Calculated properties

* Ba2Pt6ZnP in R-3m: DFT-r2SCAN D(EF) with spin-orbit interaction 0.48 per eV per atom
* Mo2Rh2Pt5 intermetallic in C2/m: DFT-r2SCAN interband ε2 at 3 eV 23, interband ε2 at 5 eV 6.5
* Na3NpZr2N6 (sodium neptunium zirconium nitride) in C2/m: DFT-r2SCAN effective mass of electrons 15.00 m_e
* SrAu2GeS4 in I222: GW (G₀W₀@r2SCAN) calculated smallest direct gap 2.28 eV, spectral weight of the quasiparticle peak at the VBM 0.78, Z_CBM 0.81, calculated band gap with SOC 1.84 eV, calculated SOC-corrected minimum direct gap 2.23 eV
* Zr3Ir2PdIn2Al in Amm2: DFT-r2SCAN rigidity modulus 63.1 GPa, tensile modulus 166 GPa, Poisson ratio 0.31, mass per unit volume 10.2 g cm⁻³, bulk modulus 144 GPa, elastic anisotropy index Aᵁ 1.1
* Ba2RhPd3Ge4 (barium rhodium palladium germanide) in P-4m2: DFT-r2SCAN real part of the dielectric constant at a wavelength of 633 nm -7.3, absorptive part ε2 of the complex permittivity for 633 nm light 11
* Ca5YTe6 (calcium yttrium telluride) in C2/m: r2SCAN+rVV10 product of resistivity and electron mean free path along the least favourable axis 48.0 ×10⁻¹⁶ Ω m²
* NiCu4Zn4 intermetallic in I4/mmm: DFT-r2SCAN real part of the dielectric constant at a wavelength of 633 nm -15, absorptive part ε2 of the complex permittivity for 633 nm light 15